DFT results

Compound & Symmetry & Case & Method & Density of states within about 0.4 eV of the Fermi energy [states/eV per atom] & Spin polarization near E$_{F}$ [%] & Voigt–Reuss–Hill shear modulus [GPa] & VRH-averaged elastic modulus E [GPa] & Largest local spin magnetic moment μ$_{spin}$ [Bohr magnetons] & M$_{orb}$ for the most magnetic atomic species [Bohr magnetons] \\
\hline
Co$_{4}$Fe$_{2}$AlGa & P4/mmm & periodic 1/1 multilayer & r2SCAN & 0.431 & -12.80 & 112.4 & 284.2 & 2.968 & 0.038 \\